Calculated properties

| crystal | system | method | remark | mean solute segregation energy relative to the most stable bulk Cu site (negative for binding) [eV] |
|---|---|---|---|---|
| N at the asymmetric Σ75 52.2° GB with planes (3 $\bar{4}$ 0)/(2 $\bar{1}$1 10) in face-centred cubic Cu | minimum-energy arrangement found, solute density 4.17 atoms nm⁻² | RPBE | not checked against measurements; the solute changed the boundary's structure | -0.62 |